Computed values

| Formula | Space group | Method | DMC correction to E_coh [eV atom⁻¹] |
|---|---|---|---|
| Be₂Si₂AsP₃ | C2 | diffusion Monte Carlo on cohesion (with LDA's fixed nodes, against r²SCAN) | -0.11 |
| BaAl(BO₃)F₂ | P6₃/m | diffusion Monte Carlo on cohesion (with LDA's fixed nodes, against r²SCAN) | -0.06 |
| Ba5P4 | Cmce | diffusion Monte Carlo on cohesion (with LDA's fixed nodes, against r²SCAN) | -0.12 |
| cubic perovskite SrSiO₃ | - | diffusion Monte Carlo on cohesion (with LDA's fixed nodes, against r²SCAN) | -0.01 |
| ZrS₃ | P2₁/m | diffusion Monte Carlo on cohesion (with LDA's fixed nodes, against r²SCAN+rVV10) | -0.15 |
| NaSi | C2/c | diffusion Monte Carlo on cohesion (with LDA's fixed nodes, against r²SCAN+rVV10) | -0.13 |
| SiO₂ | Cm | diffusion Monte Carlo on cohesion (with LDA's fixed nodes, against r²SCAN) | 0.04 |
| SbSBr | Pnma | diffusion Monte Carlo on cohesion (with LDA's fixed nodes, against r²SCAN+rVV10) | -0.19 |
| chalcopyrite BeSiAs₂ | - | diffusion Monte Carlo on cohesion (with LDA's fixed nodes, against r²SCAN) | -0.09 |
| Cs₂Al₂Sb₂O₇ | P-3m1 | diffusion Monte Carlo on cohesion (with LDA's fixed nodes, against r²SCAN) | 0.00 |
| TeF₄ | P2₁2₁2₁ | diffusion Monte Carlo on cohesion (with LDA's fixed nodes, against r²SCAN+rVV10) | -0.28 |
| Li₂SrCl₄ | I-4 | diffusion Monte Carlo on cohesion (with LDA's fixed nodes, against r²SCAN) | 0.06 |